First-principles data

According to DFT-r2SCAN, Ag₂Ga₆Al [P6̄m2, #187] has a real part of the dielectric function at 633 nm of -48 and an ε2 at 633 nm of 18. According to DFT-r2SCAN, Mo₅GeB₂ [I4/mcm, #140] has a real part of the dielectric function at 633 nm of -6.3 and an ε2 at 633 nm of 16. According to DFT-r2SCAN, La₂SbS₅ [Pbam, #55] has a real part of the dielectric function at 633 nm of 11 and an ε2 at 633 nm of 4.3. At the r2SCAN+rVV10 level, Ag₃AsSe₄ [I4̄2m, #121] shows a real part of the dielectric function at 633 nm of 7.3 and an ε2 at 633 nm of 2.8. At the DFT-r2SCAN level, SrZnSn [P63/mmc] shows a real part of the dielectric function at 633 nm of 3.2 and an ε2 at 633 nm of 30. At the DFT-r2SCAN level, Sr2YAu2 [P4/mbm] shows a real part of the dielectric function at 633 nm of -9.3 and an ε2 at 633 nm of 12. At the DFT-r2SCAN level, MnCo₅Ga₄ [P4/mmm, #123] shows a real part of the dielectric function at 633 nm of 3.3 and an ε2 at 633 nm of 16. According to DFT-r2SCAN, ZrNb₃C₄ [R3̄m, #166] has a real part of the dielectric function at 633 nm of -0.88 and an ε2 at 633 nm of 9.0.